When Y3Pd2Al (space group P4/mmm) is calculated with DFT (r2SCAN), the Y–Pd nearest-neighbor distance is 3.00 Å and the Y–Al nearest-neighbor distance is 3.15 Å. We ran DFT (r2SCAN) on LiMgPO4 (space group Pnma) and found that its P–O nearest-neighbor distance is 1.52 Å, its Mg–O nearest-neighbor distance is 2.04 Å and its Li–O nearest-neighbor distance is 2.09 Å.